Computed values

r2SCAN+SOC run on TiRhCuSn (F-43m), (110) surface, 6.6 Å film (remark: doubtful: it includes the strain energy of another functional's geometry) finished: specific surface energy = 1.48 J/m²
PET-OMat-S (machine-learned potential) run on Cd3Zn2S3Te2 (Cm), (010) surface, 8.3 Å film finished: specific surface energy = 0.23 J/m²